Calculated properties

diffusion of phosphorus in bulk ruthenium | RPBE (remark: the same calculation in r2SCAN missed its lab check) | vacancy-mediated migration barrier of substitutional P on Ru sites, as an P–vacancy pair: 1.18 eV | migration barrier of the P interstitial or interstitialcy: 0.95 eV